Calculated properties

BaSeO4 (space group I41/a) (at 300 K) was studied in DFT-r2SCAN, where its κph ∥ a equals 1.7 W/mK, its κL,b equals 1.7 W/mK and its LTC along the c-axis equals 1.4 W/mK.